Simulation summary

At the r2SCAN meta-GGA level, an atomically thin sheet of HfSiTe (remark: without LO-TO splitting) shows a maximum zone-center phonon frequency (no LO-TO splitting) of 330 cm-1. At the GGA-PBEsol level, L12 Ir3Pa ((001) biaxial strain, ε = -1.2%) (remark: without LO-TO splitting) shows a maximum zone-center phonon frequency (no LO-TO splitting) of 181 cm-1.